Computed values

Crystal & Theory & d_min (film–substrate) [angstrom] & Interface dipole (ID) [eV] \\
\hline
tetragonal Mo₃B₂ (110)/cubic Rb₂S (110) stack & r²SCAN+rVV10 & 2.47 & 3.49 \\
orthorhombic NiSb₂ (010)/HfO₂ (011) (Pbca) stack & r²SCAN+rVV10 & 2.09 & 0.85 \\